Calculated properties

the reaction CH2CHCHCHO* → CH2CHCHCO* + H* on Ru(0001) by harmonic transition-state theory on rev-vdW-DF2 (remark: this method missed its lab check on barriers) => log10 of the forward rate constant in s⁻¹ (200 °C) 11.4, log10 of the forward rate constant in s⁻¹ (300 °C) 11.7, log10 of the forward rate constant in s⁻¹ (400 °C) 11.9, log10 of the backward rate constant in s⁻¹ (300 °C, per site at unit coverages) 7.9
I loss from SiH3I* to give SiH3* and I* on Si-terminated C49-TiSi2(021) (a axis shortest, b axis longest) by harmonic transition-state theory on RPBE//rev-vdW-DF2 (remark: it probably has a faster way to split; the saddle is mainly another motion than the bond's breaking; further bonds break past the saddle; the reactant is unbound in this method, so this means little) => log10 of the forward rate constant in s⁻¹ (200 °C) 12.0, log10 of the forward rate constant in s⁻¹ (300 °C) 12.0, log10 of the forward rate constant in s⁻¹ (400 °C) 12.1
reaction Sc(CH3NC(CH3)NCH2)Cp2* → ScCp2* + CH3NC(CH3)NCH2* on Al/Sc-terminated Al3Sc(111) by harmonic transition-state theory on RPBE//rev-vdW-DF2 (remark: the barrier may be far too high, as the path may not begin at the reactant's lowest pose) => log10 of the forward rate constant in s⁻¹ (200 °C) -1.2, log10 of the forward rate constant in s⁻¹ (300 °C) 1.0, log10 of the forward rate constant in s⁻¹ (400 °C) 2.5, log10 of the backward rate constant in s⁻¹ (300 °C, per site at unit coverages) 2.1
HCO(ads) → CO(ads) + H(ads) on TiN(100) with mixed N/Ti termination by harmonic transition-state theory on rev-vdW-DF2 (remark: this method missed its lab check on barriers) => log10 of the forward rate constant in s⁻¹ (200 °C) 9.1, log10 of the forward rate constant in s⁻¹ (300 °C) 10.0, log10 of the forward rate constant in s⁻¹ (400 °C) 10.7, log10 of the backward rate constant in s⁻¹ (300 °C, per site at unit coverages) 10.4
the reaction CH2CCHCH* + O* → CH2CCHC* + OH* on Ir(111) by harmonic transition-state theory on optB88-vdW//rev-vdW-DF2 (remark: the same calculation in rev-vdW-DF2 missed its lab check on barriers) => log10 of the forward rate constant in s⁻¹ (200 °C, per site at unit coverages) -0.5, log10 of the forward rate constant in s⁻¹ (300 °C, per site at unit coverages) 1.9, log10 of the forward rate constant in s⁻¹ (400 °C, per site at unit coverages) 3.6, log10 of the backward rate constant in s⁻¹ (300 °C, per site at unit coverages) 4.4
splitting of adsorbed Al(N(CH3)2)3F into surface-bound Al(N(CH3)2)3 and one fluorine adatom on the aluminum-terminated (110) face of Al3Ta by harmonic transition-state theory on rev-vdW-DF2 (remark: this method missed its lab check on barriers) => log10 of the forward rate constant in s⁻¹ (200 °C) 8.4, log10 of the forward rate constant in s⁻¹ (300 °C) 9.4, log10 of the forward rate constant in s⁻¹ (400 °C) 10.1, log10 of the backward rate constant in s⁻¹ (300 °C, per site at unit coverages) 7.1
the reaction Al(CH3CH(CH2)CH3)Br2* → AlBr2* + CH3CH(CH2)CH3* on Al-terminated γ-TiAl(110) by harmonic transition-state theory on optB88-vdW//rev-vdW-DF2 (remark: the same calculation in rev-vdW-DF2 missed its lab check on barriers; the saddle has no imaginary mode on a rigid slab) => log10 of the forward rate constant in s⁻¹ (200 °C) 8.5, log10 of the forward rate constant in s⁻¹ (300 °C) 9.1, log10 of the forward rate constant in s⁻¹ (400 °C) 9.6, log10 of the backward rate constant in s⁻¹ (300 °C, per site at unit coverages) 11.1, log10 of the reaction probability per collision from the gas (300 °C) 0.0
the reaction Mo(CH2CHCH2)(CO)2* → Mo(CH2CHCH2)(CO)* + CO* on Mo(110) by harmonic transition-state theory on optB88-vdW//rev-vdW-DF2 (remark: the same calculation in rev-vdW-DF2 missed its lab check on barriers) => log10 of the forward rate constant in s⁻¹ (200 °C) 11.1, log10 of the forward rate constant in s⁻¹ (300 °C) 11.6, log10 of the forward rate constant in s⁻¹ (400 °C) 11.9, log10 of the backward rate constant in s⁻¹ (300 °C, per site at unit coverages) 10.8